{"compound": "L12 PdPt3", "method": "EAM (force field)", "bulk modulus [GPa]": 284}
{"compound": "Hf2GeSiO8", "space_group": "I-4", "method": "MACE-MPA-0 (machine-learned potential)", "bulk modulus [GPa]": 223}
{"compound": "Ga1 P6 Sb1", "space_group": "R3m, rhombohedral", "method": "PBEsol", "bulk modulus [GPa]": 54}
{"compound": "ordered In0.25Ga0.75Sb", "space_group": "P-43m, cubic", "method": "PBEsol", "bulk modulus [GPa]": 49}
{"compound": "ordered Sn0.5Si0.5Ge2N4", "space_group": "Pm, monoclinic", "method": "PBEsol", "bulk modulus [GPa]": 139}
{"compound": "Ge1 Si9 Sn2", "space_group": "Fmm2, orthorhombic", "method": "r2SCAN", "bulk modulus [GPa]": 75}
{"compound": "ordered Ga0.8Al0.2Bi", "space_group": "Imm2, orthorhombic", "method": "PBEsol", "bulk modulus [GPa]": 42}
{"compound": "ordered Al0.75Ga0.25F3", "space_group": "Im-3m, cubic", "method": "PET-MAD-S 1.6 (machine-learned potential)", "bulk modulus [GPa]": 129}
{"compound": "CdIn2SeS3", "space_group": "P1", "method": "MACE-MPA-0+D3(BJ) (machine-learned potential)", "bulk modulus [GPa]": 37}
{"compound": "ordered Al0.5In0.5ScO3", "space_group": "Cm, monoclinic", "method": "MACE-MPA-0 (machine-learned potential)", "bulk modulus [GPa]": 81}
{"compound": "ordered BeCd0.5Zn0.5Se2", "space_group": "Cm, monoclinic", "method": "PBEsol", "bulk modulus [GPa]": 67}
{"compound": "InAlO3", "space_group": "R3c", "method": "SevenNet-l3i5 (machine-learned potential)", "bulk modulus [GPa]": 167}
{"compound": "MoWPt3Au3", "space_group": "I4mm", "method": "EAM (force field)", "bulk modulus [GPa]": 180}
{"compound": "ordered GeTe0.75Se0.25", "space_group": "R3m, rhombohedral", "method": "MACE-MPA-0 (machine-learned potential)", "bulk modulus [GPa]": 31}
{"compound": "InAlNSb", "space_group": "P3m1", "method": "PET-OMAD-S (machine-learned potential)", "bulk modulus [GPa]": 68}
{"compound": "silver copper aluminum oxide (AgCu2Al3O6)", "space_group": "C2/m, monoclinic", "method": "MACE-MPA-0 (machine-learned potential)", "bulk modulus [GPa]": 160}
{"compound": "Bi1 I6 Sb1", "space_group": "P312, trigonal", "method": "LDA", "bulk modulus [GPa]": 18}
{"compound": "MgCdZn2O4", "space_group": "Cm", "method": "MACE-MPA-0 (machine-learned potential)", "bulk modulus [GPa]": 107}
{"compound": "MgCeLuGe2", "space_group": "Cmmm", "method": "SevenNet-0 (machine-learned potential)", "bulk modulus [GPa]": 68}
{"compound": "Zn2SnSiN4", "space_group": "Pc", "method": "PET-OMAD-S+D3(BJ) (machine-learned potential)", "bulk modulus [GPa]": 176}
{"compound": "ordered Ga0.25Al0.75Sb0.25As0.75", "space_group": "Pm, monoclinic", "method": "r2SCAN", "bulk modulus [GPa]": 69}
{"compound": "intermetallic RuNiCu3", "space_group": "I4mm, tetragonal", "method": "MACE-MPA-0 (machine-learned potential)", "bulk modulus [GPa]": 164}
{"compound": "PtNiZn2", "space_group": "Pmmm", "method": "PET-OMat-S (machine-learned potential)", "bulk modulus [GPa]": 158}
{"compound": "zinc telluride", "lab value": "bulk modulus 51 GPa (cubic ZnS type, mean cation polyhedral modulus, equals crystal's by symmetry)", "method": "PBEsol", "bulk modulus [GPa]": 51}
{"compound": "yttrium gallium indium nitride (YGaInN3)", "space_group": "Cc, monoclinic", "method": "PBE", "bulk modulus [GPa]": 130}
{"compound": "yttrium aluminum nitride (YAl3N4)", "space_group": "Cmmm, orthorhombic", "method": "MACE-MPA-0 (machine-learned potential)", "bulk modulus [GPa]": 219}
{"compound": "ordered Sn0.5Si0.25Ge0.25O2", "space_group": "Immm, orthorhombic", "method": "PBEsol", "bulk modulus [GPa]": 200}
{"compound": "scandium aluminum nitride (Sc2AlN3)", "space_group": "Immm, orthorhombic", "method": "PET-OMat-S (machine-learned potential)", "bulk modulus [GPa]": 209}
{"compound": "ScAlN2", "space_group": "P4/mmm", "method": "LDA", "bulk modulus [GPa]": 243}
{"compound": "Mg4CoNi", "space_group": "C222", "method": "MACE-MPA-0 (machine-learned potential)", "bulk modulus [GPa]": 61}
{"compound": "Ge3 Si1 Sn2", "space_group": "Cmc21, orthorhombic", "method": "PBE", "bulk modulus [GPa]": 54}
{"compound": "CuAu-ordered copper indium selenide", "lab value": "CuInSe2 (chalcopyrite, I-42d): bulk modulus 62 GPa", "method": "PET-MAD-S 1.6 (machine-learned potential)", "bulk modulus [GPa]": 59}